Calculated properties

## Co3Zn [R-3m], (11-20) surface, 5.0 Å film
HISS results
remark: doubtful: the run may have ended in a false, metastable or unconverged electronic or spin state
DOS within ~0.2 eV of E_F: 0.205 states/eV per atom
spin polarization near the Fermi level: 30.56 %
maximum atom-resolved spin moment: 2.312 μB

## Ga4BP5 [R3m]
rMS-RPBEl results
remark: doubtful: it includes the strain energy of another functional's geometry
formation energy per atom: -0.26 eV/atom

## LaRhSn3 [I4mm], neutral Sn vacancy (9-fold site), 25-atom cell, from the pure elements
optB88-vdW results
remark: doubtful: it includes the strain energy of another functional's geometry
ΔE_f: 0.88 eV

## MgPtO3 [R3c], In substituting for Mg, 1 in 8
DD-RSH-CAM results
remark: doubtful
M_tot per cell: 0.499 μB
maximum atom-resolved spin moment: 0.147 μB

## Y5Bi4Se [I4/m], (110) surface, 6.9 Å film
HSE results
computed energy band gap: 0.00 eV

## ZrMgN2, (001) slab, approximately 11 Å in thickness, {11-20}-oriented with respect to the parent hexagonal axes
SCAN+rVV10 results
EA: 1.90 eV

## AlRh2Mg [Fm-3m], neutral carbon interstitial, 32-atom simulation cell, with respect to the elemental phases
MACE-MPA-0 (machine-learned potential) results
ΔE_f: 2.41 eV

## MgHg2SSe2 [Cmc21], Bi substituting for Hg, 1 in 12
LDA results
remark: doubtful: it includes the strain energy of another functional's geometry
substitution energy: 1.07 eV

## InZnRhZr [F-43m], tungsten substituting for zirconium, 1 out of 8
HSE results
DOS within ~0.4 eV of E_F: 0.185 states/eV per atom

## FeLi6Cl8 [Fm-3m], bromine substituting for chlorine (6-fold site), doped with 12.5% bromine
AM05 results
remark: doubtful: the average over energy may be far from the value at the Fermi level itself, and can even change the other way
DOS within ~0.4 eV of E_F: 0.280 states/eV per atom

## Zr2ScMg(110) [Pmm2], 10.3 Å thick layer
r²SCAN results
E_surf: 1.41 J/m²

## tetragonal TiPbO3, antimony substituting for titanium, 1 out of 8
r²SCAN results
remark: doubtful
M_tot per cell: 0.111 μB
maximum atom-resolved spin moment: 0.038 μB

## RuAsO4 [I41md], S substituting for O (next to 2 As and 1 Ru), 1 in 16
r²SCAN+D3(BJ)-ATM results
remark: doubtful: the cell isn't fully relaxed
DOS within ~0.4 eV of E_F: 0.364 states/eV per atom

## rutile VO2 [P42/mnm]
WC results
DOS within ~0.2 eV of E_F: 0.490 states/eV per atom
spin polarization near the Fermi level: 97.02 %
maximum atom-resolved spin moment: 1.014 μB

## InPd2Pu2(100) [P4/mbm], 3.7 Å thick layer
PBEsol+SOC results
remark: not the ground state; doubtful: the cells may be in different spin or electronic states, so their differences needn't come from the stated change
magnitude of the largest atomic orbital magnetic moment: 2.941 μB

## Hg2CdC3N6 [C2/m]
HSE results
average distance from Cd to its 6 nearest neighbors: 2.380 Å
average distance from Hg to its 6 nearest neighbors: 2.442 Å